DFT results

HISS gives InGaSe3 (Cc) an electron effective mass m* of 0.18 m_0.
HISS+SOC predicts that Ti3Fe5RuSi3 (Imm2, orthorhombic) (remark: doubtful) has an electron effective mass m* of 0.45 m_0.